{"formula": "HfZr4C5", "sg": "I4/mmm", "case": "interstitial O", "xc": "DFT (r2SCAN)", "change in total magnetization of the cell upon insertion of one O atom [μ_B]": 0.00}